| compound | system | functional | remark | energy required for removal at the least strongly held site found, any ligands being taken from the surface [eV] |
|---|---|---|---|---|
| AlN(0001) with 75% of the surface Al atoms terminated by OH and 25% by H2O, after adsorption of 8.0 HCl/nm² | removal of one surface atom as AlCl3(g), 1.00 nm² cell | HSE06//r2SCAN+rVV10 | not checked against measurements; a rebuilt layer, which a real surface needn't reach; an upper bound; the polar slab has an unscreened field; the starting surface has a lower form | 2.10 |
| initially bare Si0.5Ge0.5(100)-p(2×2) with buckled dimers after adsorption of 9.8 Cl per nm² | removal of one surface atom as GeCl4(g), 1.23 nm² cell | HSE06//r2SCAN+rVV10 | not checked against measurements; a rebuilt layer, which a real surface needn't reach; an upper bound; one random arrangement of the alloy | 2.22 |
| 4H-SiC(000-1), with one H on each top C atom, after adsorbing 12.2 H per nm² | removal of one surface atom as SiH4(g), 0.98 nm² cell | RPBE//r2SCAN+rVV10 | not checked against measurements; a rebuilt layer, which a real surface needn't reach; an upper bound; on the hexagonally stacked one of this polytype's two terraces | 3.11 |
| initially clean monoclinic WO3(001) with 2.8 O per nm² each replaced by 2 F | removal of one surface atom as WO2F2(g), 1.08 nm² cell | RPBE//r2SCAN+rVV10 | not checked against measurements; an upper bound | 0.65 |
| initially unpassivated GaAs(110) with oxygen adsorbed to an areal density of 4.4 atoms/nm² | removal of one surface atom as AsO(g), 1.35 nm² cell | HSE06//r2SCAN+rVV10 | not checked against measurements; a rebuilt layer, which a real surface needn't reach; an upper bound | 4.04 |
| TiO2-terminated (001) face of tetragonal SrTiO3, bare to begin with, after each of 2.5 O per nm² is replaced by 2 Cl | removal of one surface atom as TiCl4(g), 1.21 nm² cell | r2SCAN+rVV10 | not checked against measurements; an upper bound | 5.48 |
| NH2/NH3-terminated GaN(0001) (3:1, one ligand on every top Ga) after NH2-to-Br exchange at 5.7 sites/nm² | removal of one surface atom as GaBr3(g), 1.05 nm² cell | HSE06//r2SCAN+rVV10 | not checked against measurements; a rebuilt layer, which a real surface needn't reach; an upper bound; the polar slab has an unscreened field | 3.76 |
| Ge(110), with one H on each top Ge atom, after replacing 4.4 H per nm² by Br | removal of one surface atom as GeBr4(g), 1.36 nm² cell | r2SCAN+rVV10 | not checked against measurements; an upper bound | 5.80 |
| silicon (111) surface, initially bare with a (2×2) adatom and rest-atom structure, with 10.4 × 10¹⁴ I atoms/cm² adsorbed | removal of one surface atom as SiI2(g), 1.53 nm² cell | HSE06//r2SCAN+rVV10 | not checked against measurements; a rebuilt layer, which a real surface needn't reach; an upper bound | 1.75 |
| α-Al2O3(1-102) (initially bare) at a coverage of 8.2 HF/nm² | removal of one surface atom as AlF3(g), 1.22 nm² cell | r2SCAN+rVV10 | not checked against measurements; an upper bound | 5.24 |
| rearranged model of free-OH-bearing amorphous SiO2 with HCl adsorbed at an areal density of 4.1 nm⁻² | removal of one surface atom as H2O(g), 1.45 nm² cell | r2SCAN+rVV10 | not checked against measurements; a rebuilt layer, which a real surface needn't reach; an upper bound; one patch of a glass that a learned potential made | 0.56 |
| HF-dosed hydroxylated m-ZrO2(001), 7.5 bridging OH/nm² before dosing and 1.9 HF/nm² adsorbed | removal of one surface atom as H2O(g), 1.07 nm² cell | HSE06//r2SCAN+rVV10 | not checked against measurements; an upper bound | 0.99 |